At the r²SCAN+rVV10 level, cubic InP(110) covered by face-centered cubic Au(110) (remark: this method failed a lab check: work of separation) shows an interfacial work of separation of 1.58 J/m^2. At the r²SCAN+rVV10 with HSE06 band edges level, tetragonal LaOBr(001) covered by face-centered cubic Au(100) (remark: this method failed a lab check: a barrier's change between two metals on one substrate) shows a Schottky barrier Φ_n of 1.76 eV and a Schottky barrier Φ_p of 3.26 eV. At the r²SCAN+rVV10 with HSE06 band edges level, R-3m KTbS2(10-14) on F-43m InP(110) (remark: 4f levels left out) shows a valence band offset E_v(KTbS2) − E_v(InP) of -1.32 eV and a conduction band offset E_c(KTbS2) − E_c(InP) of 0.442 eV. According to r²SCAN, rock-salt vanadium carbide has a net magnetic moment μ of 0.00 Bohr magnetons per atom. According to r²SCAN+rVV10, I4/mmm CsAuCl3(112) on F-43m GaSb(110) has an interfacial work of separation of 0.846 J/m^2, a d_min (film–substrate) of 2.23 Å and an interfacial dipole energy of 0.671 eV. At the r²SCAN+rVV10 level, cubic BaSnO3(110) covered by cubic Mg2Sn(110), coincidence cell 2 shows an interfacial work of separation of 1.98 J/m^2, a d_min (film–substrate) of 1.91 Å and an interfacial dipole energy of -0.0548 eV. At the r²SCAN+rVV10 level, monoclinic Pd5B2(100) covered by cubic LaPb3(110) shows an interfacial work of separation of 2.79 J/m^2, a d_min (film–substrate) of 2.71 Å and a V_CPD of -1.19 eV. At the r²SCAN+rVV10 with HSE06 band edges level, the monoclinic MgGeO3(110)/orthorhombic Rb2S3(110) heterojunction, coincidence cell 2 shows a valence band offset E_v(MgGeO3) − E_v(Rb2S3) of -2.76 eV and a conduction band offset E_c(MgGeO3) − E_c(Rb2S3) of -0.567 eV. At the r²SCAN+rVV10 level, R3m InGaZnO4(11-20) on Fm-3m SrS(100) shows an interfacial work of separation of 0.714 J/m^2, a d_min (film–substrate) of 2.53 Å and an interfacial dipole energy of 1.05 eV. According to r²SCAN+rVV10, two-layer TaNi2TeSe has a perpendicular interlayer spring constant per unit area (k_⊥) of 53.8 GPa/nm, a shear stiffness per unit area of 14.4 GPa/nm and a vertical distance between the layers' facing surface atoms of 3.28 Å. At the r²SCAN+rVV10 level, TiO2(101) (I41/amd) covered by orthorhombic BiTaO4(010) shows an interfacial work of separation of 0.335 J/m^2, a d_min (film–substrate) of 2.60 Å and an interfacial dipole energy of -0.185 eV. At the r²SCAN+rVV10 with HSE06 band edges level, rhombohedral AlF3(0001) covered by hexagonal Nb2GaC(0001) (remark: this method failed a lab check: a barrier's change between two metals on one substrate) shows a Schottky barrier Φ_n of 2.97 eV and a Schottky barrier Φ_p of 7.78 eV. According to r²SCAN, the (0001) face of Y5Ge3 [P63/mcm] has an E_vac − E_F of 2.34 eV. According to r²SCAN+rVV10, RbLaS2 [R-3m] has a ρ_calc of 3.95 g/cm^3, a decomposition energy (negative if stable) of -144 meV atom⁻¹ and a cohesive energy (E_coh) of 4.99 eV atom⁻¹. At the r²SCAN+rVV10 with HSE06 band edges level, the cubic RuSi(100)/rhombohedral BaGeF6(01-12) heterojunction shows a valence band offset E_v(RuSi) − E_v(BaGeF6) of 6.20 eV and a conduction band offset E_c(RuSi) − E_c(BaGeF6) of -1.66 eV. At the r²SCAN+rVV10 with HSE06 band edges level, the orthorhombic Bi2O2S(021)/rhombohedral KHoS2(0001) heterojunction (remark: 4f levels left out) shows a valence band offset E_v(Bi2O2S) − E_v(KHoS2) of -0.723 eV and a conduction band offset E_c(Bi2O2S) − E_c(KHoS2) of -2.57 eV. According to r²SCAN+rVV10 with HSE06 band edges, the cubic AlP(110)/cubic Ge(110) heterojunction has a valence band offset E_v(AlP) − E_v(Ge) of -1.96 eV and a conduction band offset E_c(AlP) − E_c(Ge) of -0.370 eV. At the r²SCAN+rVV10 level, cubic PtP2(110) covered by tetragonal Bi2O2Se(103) shows an interfacial work of separation of 1.09 J/m^2, a d_min (film–substrate) of 1.58 Å and an interfacial dipole energy of -0.975 eV. According to r²SCAN with HSE06 band edges, an Y3Si5/SiGe(110) Schottky contact has a Schottky barrier Φ_n of 0.854 eV and a Schottky barrier Φ_p of 0.181 eV. At the r²SCAN+rVV10 level, I4mm BaSrTi2O6(110) [perovskite (100)] on P63/mmc CuScO2(11-20) shows an interfacial work of separation of 1.68 J/m^2, a d_min (film–substrate) of 1.93 Å and an interfacial dipole energy of 1.04 eV. At the r²SCAN+rVV10 with HSE06 band edges level, tetragonal InGaAs2(112) [zincblende (110)] covered by D03 Fe3Si(110) (remark: this method failed a lab check: a barrier's change between two metals on one substrate) shows a Schottky barrier Φ_n of -0.385 eV and a Schottky barrier Φ_p of 0.944 eV. At the r²SCAN+rVV10 with HSE06 band edges level, Cmcm MgTi2O5(110) on Pmc21 InGaN2(010) [wurtzite (10-10)] shows a valence band offset E_v(MgTi2O5) − E_v(InGaN2) of -1.93 eV and a conduction band offset E_c(MgTi2O5) − E_c(InGaN2) of 0.927 eV. At the r²SCAN level, the (11-1) face of TiNb2C2 [C2/c] shows an E_vac − E_F of 3.42 eV. According to r²SCAN+rVV10, hexagonal Ti(10-11) covered by body-centered cubic Ra(110) has an interfacial work of separation of 1.59 J/m^2, a d_min (film–substrate) of 3.17 Å and a V_CPD of -1.69 eV.